Simulation summary

## free-standing Hf₀.₅Zr₀.₅O₂ slab (parent phase: tetragonal P42/nmc, orientation: (101), cation layers: 5), indexed on a 3.6 × 3.6 × 5.2 Å cell, Hf and Zr in alternate planes, with 1 × (3 O replaced by 2 N) on each face per 45 Å² cell
one-shot HSE06 on r2SCAN+rVV10 orbitals and geometries results
remark: not checked against measurements
parent-crystal ΔE vs. bulk monoclinic (P21/c): 125.9 meV per cation

## freestanding (101)-oriented ZrO₂ thin film 8 cation layers thick, cut from the ferroelectric orthorhombic Pca2_1 phase, c as polar axis, F⁻ bound to the positive polar surface and F on O sites of the negative one, areal density 2 per 37 Å² each
one-shot HSE06 on r2SCAN+rVV10 orbitals and geometries results
remark: not checked against measurements
parent-crystal ΔE vs. bulk monoclinic (P21/c): 62.4 meV per cation
ionization energy shift with respect to the bare film (referenced to the bulk band edge, average of both faces): 0.00 eV

## freestanding (111)-oriented HfO₂ thin film 5 cation layers thick, cut from the ferroelectric orthorhombic Pca2_1 phase, polar axis [001], replacements of 3 O by 2 N, 1 per side per 45 Å² cell
one-shot HSE06 on r2SCAN+rVV10 orbitals and geometries results
remark: not checked against measurements
parent-crystal ΔE vs. bulk monoclinic (P21/c): 71.9 meV per cation
ionization energy shift with respect to the bare film (referenced to the bulk band edge, average of both faces): -0.09 eV